We ran PBEsol+DMFT on MgCrBr6 [R-3, rhombohedral] and found that its largest lasting moment of a d shell in the paramagnet is 2.743 μB and its largest instantaneous moment of a d shell is 3.081 μB.
We ran PBEsol+DMFT on TiPtCoAl [F-43m, cubic] (remark: not the ground state) and found that its largest lasting moment of a d shell in the paramagnet is 1.236 μB and its largest instantaneous moment of a d shell is 1.655 μB.
We ran PBEsol+DMFT on MgFe2O3 [C2/m, monoclinic] (at 3 GPa) (remark: not the ground state) and found that its largest lasting moment of a d shell in the paramagnet is 3.845 μB and its largest instantaneous moment of a d shell is 3.865 μB.
When HfV3P2 [I4mm] (+0.75% biaxial strain in the (110) plane) is calculated with PBEsol+DMFT, the largest lasting moment of a d shell in the paramagnet is 0.592 μB, the largest instantaneous moment of a d shell is 1.985 μB and the mass enhancement of the quasiparticles is 1.337.
We ran PBEsol+DMFT on B19 VPt and found that its largest lasting moment of a d shell in the paramagnet is 0.494 μB, its largest instantaneous moment of a d shell is 1.973 μB and its mass enhancement of the quasiparticles is 1.500.
When Mo6GaSi [Pm-3, cubic] is calculated with PBEsol+DMFT, the largest lasting moment of a d shell in the paramagnet is 0.000 μB, the largest instantaneous moment of a d shell is 1.748 μB and the mass enhancement of the quasiparticles is 1.098.
When Fe4Pt5 [I4/mmm, tetragonal] is calculated with PBEsol+DMFT, the largest lasting moment of a d shell in the paramagnet is 2.724 μB and the largest instantaneous moment of a d shell is 2.910 μB.
When Ag2MnSnSe4 [I-42m, tetragonal] (on the lattice of Ag2CdSnSe4) is calculated with PBEsol+DMFT, the largest lasting moment of a d shell in the paramagnet is 4.575 μB and the largest instantaneous moment of a d shell is 4.614 μB.